Calculated properties

Within LDA, 2H-molybdenum(IV) telluride [P6_3/mmc] is found to have an electron effective mass of 0.50 mₑ. zinc metasilicate [C2/m] was studied in GGA-PBE, where its shortest interatomic distance equals 1.752 angstrom. In the lab, SiC (F-43m) shows a formation enthalpy of -65.3 kJ/mol (β, cubic, 298 K). Within GGA-PBEsol, 3C-carborundum is found to have a formation energy from the elements of -0.27 eV/atom. Within MACE-MPA-0 (machine-learned potential), a sheet of Pb3BiSb5Te12 (remark: doubtful: the cell and its end members may not have kept one structure) is found to have a ΔE_mix vs. isostructural 2D PbBi2Te4 and 2D PbSb2Te4 of -0.542 meV atom⁻¹. pseudobrookite-type trititanium pentaoxide (001) (5.0 Å thin film) was studied in r²SCAN, where its net spin moment equals 0.00 Bohr magnetons per atom. Within GGA-PBEsol, the (100) surface of WVO4 [Cmmm] (6.6 Å film) (remark: not the ground state) is found to have an E_surf of 0.90 J/m2. In experiments on Sn (I41/amd), the mean surface energy is 0.68 J/m² (solid at melting point). Within GGA-PBE, face-centered cubic elemental tin (111) (8.4 Å thin film) is found to have an E_surf of 0.30 J/m2. Within PBE+D3, a sheet of GeSSe [P3m1] (1-layer-thick film) (remark: doubtful: the gap is so narrow that the bands may be crossed or inverted) is found to have a calculated direct gap Eg,dir of 0.715 eV. Experimentally, bulk HfO2 (monoclinic, P21/c) has a band gap of 5.8 eV. monoclinic hafnium(IV) oxide (001) [P2_1/c] (10.6 Å thin film) was studied in HSE06+D3(BJ), where its calculated band gap equals 5.85 eV. Within LDA, a neutral aluminum self-interstitial (Al(i)) in InAlPAs [R3m] (28-atom supercell, referenced to the pure elements) (remark: doubtful: it includes the strain energy of another functional's geometry) is found to have an E_form of 2.47 eV. Within rev-vdW-DF2, a neutral tantalum monovacancy (V(Ta)) (site 1 of 2) in TaSi2C3 [P3m1] (cell size N_atoms = 48) is found to have a density of states within about 0.4 eV of the Fermi energy of 0.174 states/eV per atom. cubic strontium disilicide (001) (8.2 Å thin film) was studied in r²SCAN, where its E_surf equals 0.93 J/m2.